Task: estimate the HSE06 result for barium-doped ZrO2 in the polar Pca2_1 phase, Ba on 3.12% of cation sites with compensating V_O on 1.56% of O sites (no applied stress, random alloy modelled by one Zr31BaO63 SQS, single-domain, axis convention: 1 the longest axis, 3 parallel to P on the fluorite-referenced branch) (remark: not checked against measurements).
Answer: piezoelectric stress coefficient e33 -1.35 C/m², piezoelectric stress coefficient e31 -2.01 C/m², piezoelectric stress coefficient e32 -1.96 C/m², piezoelectric stress coefficient e15 -0.36 C/m² and piezoelectric stress coefficient e24 0.55 C/m²

Task: estimate the LDA result for lutetium-doped ZrO2 in the polar Pca2_1 phase, Lu on 18.8% of cation sites with compensating V_O on 4.69% of O sites (no applied stress, random alloy modelled by one Zr26Lu6O61 SQS, single-domain, axis convention: 1 the longest axis, 3 parallel to P on the fluorite-referenced branch) (remark: not checked against measurements; the polar phase is strongly distorted; functionals disagree widely).
Answer: piezoelectric stress coefficient e33 -0.16 C/m²

Task: estimate the r2SCAN+rVV10 result for wurtzite GaN co-doped with Ca (25% of cation sites) and Hf (25% of cation sites) (unstressed single-domain crystal, disorder represented by a single Ga24Ca12Hf12N48 quasirandom cell) (remark: not checked against measurements).
Answer: piezoelectric stress coefficient e33 1.99 C/m², piezoelectric stress coefficient e31 -0.56 C/m², piezoelectric stress coefficient e15 -0.26 C/m² and effective piezoelectric stress coefficient e31,f of a clamped film -1.95 C/m²

Q: What does LDA give for wurtzite AlN containing 8.33 at.% yttrium relative to total cations (single-domain (0001) epitaxial film, 0% biaxial strain, alloy modeled by one Al44Y4N48 SQS) (remark: not checked against measurements)?
A: The piezoelectric stress coefficient e33 is 1.87 C/m², the piezoelectric stress coefficient e31 is -0.73 C/m², the piezoelectric stress coefficient e15 is -0.38 C/m² and the effective piezoelectric stress coefficient e31,f of a clamped film is -1.45 C/m².

Q: What does r2SCAN give for cation–anion codoped Pca2₁ ZrO2 (Ga on 6.25% of cation sites, F on 3.12% of anion sites) (no applied stress, random alloy modelled by one Zr30Ga2O62F2 SQS, single-domain, axis convention: 1 the longest axis, 3 parallel to P on the fluorite-referenced branch) (remark: not checked against measurements)?
A: The piezoelectric stress coefficient e33 is -1.52 C/m², the piezoelectric stress coefficient e31 is -2.31 C/m², the piezoelectric stress coefficient e32 is -1.90 C/m², the piezoelectric stress coefficient e15 is -0.47 C/m² and the piezoelectric stress coefficient e24 is 0.82 C/m².

Task: estimate the r2SCAN+rVV10 result for wurtzite Al0.67Sc0.33N co-doped with Zn (2.08% of cation sites) and Hf (2.08% of cation sites) (unstressed single-domain crystal, disorder represented by a single Al30Sc16HfZnN48 quasirandom cell) (remark: not checked against measurements).
Answer: piezoelectric stress coefficient e33 2.63 C/m², piezoelectric stress coefficient e31 -0.74 C/m², piezoelectric stress coefficient e15 -0.24 C/m² and effective piezoelectric stress coefficient e31,f of a clamped film -2.49 C/m²

Q: What does r2SCAN give for yttrium- and titanium-doped Pca2_1 ZrO2 with the two dopants on 6.25% and 3.12% of the cation sites respectively and 1.56% of the O sites vacant for charge compensation (no applied stress, random alloy modelled by one Zr29Y2TiO63 SQS, single-domain, axis convention: 1 the longest axis, 3 parallel to P on the fluorite-referenced branch) (remark: not checked against measurements; functionals disagree widely)?
A: The piezoelectric stress coefficient e33 is -1.60 C/m².

Q: What does r2SCAN give for HfO2:(Sc,W) in the polar Pca2₁ phase, on 6.25% and 3.12% of cation sites respectively (no applied stress, random alloy modelled by one Hf29Sc2WO64 SQS, single-domain, axis convention: 1 the longest axis, 3 parallel to P on the fluorite-referenced branch) (remark: not checked against measurements)?
A: The piezoelectric stress coefficient e33 is -1.37 C/m², the piezoelectric stress coefficient e31 is -2.18 C/m², the piezoelectric stress coefficient e32 is -1.57 C/m², the piezoelectric stress coefficient e15 is -0.35 C/m² and the piezoelectric stress coefficient e24 is 0.62 C/m².

Task: estimate the r2SCAN result for wurtzite AlN co-doped with Li (4.17% of cation sites) and P (4.17% of cation sites) (unstressed single-domain crystal, disorder represented by a single Al44Li2P2N48 quasirandom cell) (remark: not checked against measurements).
Answer: piezoelectric stress coefficient e33 1.46 C/m², piezoelectric stress coefficient e31 -0.57 C/m², piezoelectric stress coefficient e15 -0.29 C/m² and effective piezoelectric stress coefficient e31,f of a clamped film -0.98 C/m²

Q: What does r2SCAN+rVV10 give for wurtzite GaN with Be on 25% of the cation sites and Si on 25% of the cation sites (stress-free, one quasi-random Ga24Be12Si12N48 cell, single domain) (remark: not checked against measurements)?
A: The piezoelectric stress coefficient e33 is 0.54 C/m², the piezoelectric stress coefficient e31 is -0.23 C/m², the piezoelectric stress coefficient e15 is -0.15 C/m² and the effective piezoelectric stress coefficient e31,f of a clamped film is -0.35 C/m².

Task: estimate the HSE06 result for wurtzite Al0.67Sc0.33N with Mg on 18.8% of the cation sites and compensating vacancies on 6.25% of the N sites (stress-free, one quasi-random Al23Sc16Mg9N45 cell, single domain) (remark: not checked against measurements).
Answer: piezoelectric stress coefficient e33 3.29 C/m², piezoelectric stress coefficient e31 -0.44 C/m², piezoelectric stress coefficient e15 -0.16 C/m² and effective piezoelectric stress coefficient e31,f of a clamped film -3.49 C/m²

Q: What does r2SCAN+rVV10 give for wurtzite Al0.67Sc0.33N containing 8.33 at.% gallium relative to total cations (single-domain (0001) epitaxial film, +2% biaxial strain, alloy modeled by one Al28Sc16Ga4N48 SQS) (remark: not checked against measurements)?
A: The piezoelectric stress coefficient e33 is 3.22 C/m², the piezoelectric stress coefficient e31 is -0.70 C/m², the piezoelectric stress coefficient e15 is -0.12 C/m² and the effective piezoelectric stress coefficient e31,f of a clamped film is -3.19 C/m².

Q: What does LDA give for polar orthorhombic (Pca21) Hf0.5Zr0.5O2 with Si on 6.25% of the cation sites (ε_biax = -2%, (001) film, one Hf15Zr15Si2O64 SQS, monodomain, axes: 1 long, 3 along P (P = 0 in fluorite)) (remark: not checked against measurements)?
A: The piezoelectric stress coefficient e33 is -1.49 C/m², the piezoelectric stress coefficient e31 is -1.62 C/m², the piezoelectric stress coefficient e32 is -2.19 C/m², the piezoelectric stress coefficient e15 is -0.21 C/m² and the piezoelectric stress coefficient e24 is 1.02 C/m².

Q: What does HSE06 give for aluminum-doped HfO2 in the polar Pca2_1 phase, Al on 6.25% of cation sites with compensating V_O on 1.56% of O sites (no applied stress, random alloy modelled by one Hf30Al2O63 SQS, single-domain, axis convention: 1 the longest axis, 3 parallel to P on the fluorite-referenced branch) (remark: not checked against measurements)?
A: The piezoelectric stress coefficient e33 is -1.20 C/m², the piezoelectric stress coefficient e31 is -1.93 C/m², the piezoelectric stress coefficient e32 is -1.39 C/m², the piezoelectric stress coefficient e15 is -0.34 C/m² and the piezoelectric stress coefficient e24 is 0.76 C/m².

Task: estimate the HSE06 result for wurtzite Al0.67Sc0.33N containing 12.5 at.% lanthanum relative to total cations (unstressed single-domain crystal, disorder represented by a single Al26Sc16La6N48 quasirandom cell) (remark: not checked against measurements).
Answer: piezoelectric stress coefficient e33 2.19 C/m², piezoelectric stress coefficient e31 -0.70 C/m², piezoelectric stress coefficient e15 -0.38 C/m² and effective piezoelectric stress coefficient e31,f of a clamped film -1.95 C/m²

Q: What does HSE06 give for wurtzite AlN with Zn on 4.17% of the cation sites and Zr on 4.17% of the cation sites (stress-free, one quasi-random Al44Zn2Zr2N48 cell, single domain) (remark: not checked against measurements)?
A: The piezoelectric stress coefficient e33 is 1.68 C/m², the piezoelectric stress coefficient e31 is -0.62 C/m², the piezoelectric stress coefficient e15 is -0.32 C/m² and the effective piezoelectric stress coefficient e31,f of a clamped film is -1.18 C/m².

Q: What does r2SCAN give for polar orthorhombic (Pca21) Hf0.5Zr0.5O2 with Y on 18.8% of the cation sites and compensating vacancies on 4.69% of the O sites (stress-free, one quasi-random Hf13Zr13Y6O61 cell, single domain, axis 1 the long one and 3 along the polarization as counted from fluorite) (remark: not checked against measurements; the polar phase is strongly distorted; a more distorted form of the stress-free polar phase is lower; functionals disagree widely)?
A: The piezoelectric stress coefficient e33 is -0.62 C/m².

Task: estimate the PBEsol result for wurtzite AlN with Ca on 12.5% of the cation sites and Sn on 12.5% of the cation sites (stress-free, one quasi-random Al36Ca6Sn6N48 cell, single domain) (remark: not checked against measurements).
Answer: piezoelectric stress coefficient e33 1.57 C/m², piezoelectric stress coefficient e31 -0.64 C/m², piezoelectric stress coefficient e15 -0.38 C/m² and effective piezoelectric stress coefficient e31,f of a clamped film -1.25 C/m²

Q: What does PBEsol give for neodymium-doped HfO2 in the polar Pca2_1 phase, Nd on 6.25% of cation sites with compensating V_O on 1.56% of O sites (ε_biax = +2%, (111) film, one Hf30Nd2O63 SQS, monodomain, axes: 1 long, 3 along P (P = 0 in fluorite)) (remark: not checked against measurements)?
A: The piezoelectric stress coefficient e33 is -1.59 C/m², the piezoelectric stress coefficient e31 is -2.70 C/m², the piezoelectric stress coefficient e32 is -1.92 C/m², the piezoelectric stress coefficient e15 is -0.47 C/m² and the piezoelectric stress coefficient e24 is 0.65 C/m².

Q: What does LDA give for Si-substituted wurtzite Al0.75Sc0.25N (cation-site fraction 18.8%) with compensating cation vacancies (cation-site fraction 6.25%) (unstressed single-domain crystal, disorder represented by a single Al24Sc12Si9N48 quasirandom cell) (remark: not checked against measurements)?
A: The piezoelectric stress coefficient e33 is 3.06 C/m², the piezoelectric stress coefficient e31 is -0.68 C/m², the piezoelectric stress coefficient e15 is -0.22 C/m² and the effective piezoelectric stress coefficient e31,f of a clamped film is -2.57 C/m².

Q: What does LDA give for magnesium-doped ZrO2 in the polar Pca2_1 phase, Mg on 3.12% of cation sites with compensating V_O on 1.56% of O sites (ε_biax = +1%, (111) film, one Zr31MgO63 SQS, monodomain, axes: 1 long, 3 along P (P = 0 in fluorite)) (remark: not checked against measurements)?
A: The piezoelectric stress coefficient e33 is -1.44 C/m², the piezoelectric stress coefficient e31 is -1.10 C/m², the piezoelectric stress coefficient e32 is -1.64 C/m², the piezoelectric stress coefficient e15 is -0.18 C/m² and the piezoelectric stress coefficient e24 is 0.81 C/m².

Task: estimate the PBEsol result for wurtzite AlN co-doped with Mg (8.33% of cation sites) and Zr (8.33% of cation sites) (single-domain (0001) epitaxial film, -1% biaxial strain, alloy modeled by one Al40Mg4Zr4N48 SQS) (remark: not checked against measurements).
Answer: piezoelectric stress coefficient e33 1.77 C/m², piezoelectric stress coefficient e31 -0.75 C/m², piezoelectric stress coefficient e15 -0.42 C/m² and effective piezoelectric stress coefficient e31,f of a clamped film -1.43 C/m²

Q: What does r2SCAN+rVV10 give for polar orthorhombic (Pca21) ZrO2 with La on 6.25% of the cation sites and Ta on 6.25% of the cation sites ((001) film at -2% biaxial strain, one quasi-random Zr28La2Ta2O64 cell, single domain, axis 1 the long one and 3 along the polarization as counted from fluorite) (remark: not checked against measurements)?
A: The piezoelectric stress coefficient e33 is -1.29 C/m², the piezoelectric stress coefficient e31 is -0.98 C/m², the piezoelectric stress coefficient e32 is -1.81 C/m², the piezoelectric stress coefficient e15 is -0.04 C/m² and the piezoelectric stress coefficient e24 is 0.97 C/m².

Q: What does HSE06 give for wurtzite GaN co-doped with Ca (16.7% of cation sites) and Ge (16.7% of cation sites) (unstressed single-domain crystal, disorder represented by a single Ga32Ca8Ge8N48 quasirandom cell) (remark: not checked against measurements)?
A: The piezoelectric stress coefficient e33 is 0.77 C/m², the piezoelectric stress coefficient e31 is -0.43 C/m², the piezoelectric stress coefficient e15 is -0.29 C/m² and the effective piezoelectric stress coefficient e31,f of a clamped film is -0.70 C/m².